HSE06-D3(BJ)//r²SCAN+rVV10 predicts that the reaction GeCl3* + H* → GeCl2* + HCl(g) (elimination from an adsorbed fragment; the group's Cl leaves with the other site's H, and its Ge atom bonds to that site) at two bonded surface atoms (Ge-GeCl3 and Ge-H) on otherwise H-covered Si(110) (1.25 nm² cell) (remark: its k-points omit Γ, so the gap may be too wide; the saddle may be that of another motion) has a theoretical thin-slab E_g at the TS including surface states of 1.36 eV.